* pristine GaN(10-10), Br atom (bonded to H, and to Ga of the surface) of intact adsorbed HBr, coverage 1.01 per nm²: r2SCAN ΔSCF on r2SCAN+rVV10 geometries (remark: not checked against measurements; at best metastable, as a reacted form is lower) core-level Br 3d5/2 binding-energy shift (relative to Br bonded to H in gaseous HBr) -0.75 eV, initial-state part of the Br 3d5/2 shift (relative to Br bonded to H in gaseous HBr) 1.48 eV, final-state (screening) part of the Br 3d5/2 shift (relative to Br bonded to H in gaseous HBr) -2.23 eV
* TiN(111) slab capped by a complete layer of NH in place of the next N plane, Br atom (bonded to Hf; accepting an H bond from N; one of 4 alike) of intact adsorbed HfBr4, coverage 1.08 per nm²: PBEsol ΔSCF on r2SCAN+rVV10 geometries (remark: not checked against measurements; an idealized termination) core-level Br 3d5/2 binding-energy shift (relative to Br bonded to Hf in gaseous HfBr4, after adding the adsorbate-free surface's work function) -5.37 eV
* bare C54-TiSi2(001), Br atom (bonded to Ti, and to Ti of the surface; Br-Ti 2.52 Å, Br-surface Ti 2.58 Å; one of 2 alike) of intact adsorbed TiBr4, coverage 0.64 per nm²: r2SCAN ΔSCF on r2SCAN+rVV10 geometries (remark: not checked against measurements; the thin slab distorts; the surface is metastable, as it has a lower form; partly dissociated, with a bond stretched by over 18%) core-level Br 3d5/2 binding-energy shift (relative to Br bonded to Ti in gaseous TiBr4, after adding the adsorbate-free surface's work function) -2.83 eV, initial-state part of the Br 3d5/2 shift (relative to Br bonded to Ti in gaseous TiBr4, after adding the adsorbate-free surface's work function) -0.82 eV, final-state (screening) part of the Br 3d5/2 shift (relative to Br bonded to Ti in gaseous TiBr4, after adding the adsorbate-free surface's work function) -2.01 eV
* amorphous SiO$_{2}$ with 4.1 OH groups/nm², Br atom (in a molecule with no bond to the surface; bonded to Ti; one of 4 alike) of intact adsorbed TiBr4, coverage 0.69 per nm²: PBEsol ΔSCF on r2SCAN+rVV10 geometries (remark: not checked against measurements; one small patch, and a learned potential made the glass; the surface is metastable, as it has a lower form) core-level Br 3d5/2 binding-energy shift (relative to Br bonded to Ti in gaseous TiBr4) -0.79 eV